First-principles data

A Zn atom (bonded to 4 O; 3.64 Å from the defect) at an O vacancy (charge 0; the missing O was bonded to 2 Ga and 1 Zn; nearest metals Ga at 1.2 Å, Ga at 1.7 Å, Zn at 2.7 Å, Ga at 3.1 Å and Zn at 3.3 Å) in amorphous Ga-Zn oxide (Ga:Zn = 1:1) was studied in LAK on r²SCAN geometries (remark: such values missed their lab check; a learned potential made the glass), where its quadrupole coupling C_Q of ⁶⁷Zn equals 24.6 MHz.